Mg2SnO4 (Pbam), (100) surface, 7.8 Å film | DFT-r2SCAN | surface energy per unit area: 1.78 J/m2
RuCu (R-3m) | PET-OMAD-S (machine-learned potential) | atomic volume: 12.6 Å³ per atom
MoGe(10-10) surface (P6/mmm), 15.6 Å thick layer | DFT-PBEsol | average DOS within approximately ±0.2 eV of the Fermi level: 0.644 states/eV per atom
TiMoN2 (P-6m2), Sb_Mo, 25% Sb doping | DFT-PBE | average DOS within approximately ±0.4 eV of the Fermi level: 0.421 states/eV per atom
cubic GeTe (Fm-3m) | DFT-r2SCAN (remark: doubtful: the gap is so narrow that the bands may be crossed or inverted) | computed bandgap energy: 0.04 eV [experiment: GeTe (amorphous): optical gap = 0.7 eV (298 K, Tauc extrapolation, optical absorption)]
MgZn2Te3 (Pmm2), neutral Mg vacancy, 24-atom cell | PBE+D3(BJ) (remark: doubtful: the moment doesn't fit the electron count, so bands are partly filled on this k-mesh) | net spin magnetization integrated over the cell: 0.588 μ_B | largest on-site spin moment: 0.171 μ_B
HfVSe4 (P2_1/c) | DFT-HSE06 | largest on-site spin moment: 1.656 μ_B
Pd2In3(10-10) surface (P-3m1), 4.0 Å thick layer | DFT-PBE | surface energy per unit area: 1.00 J/m2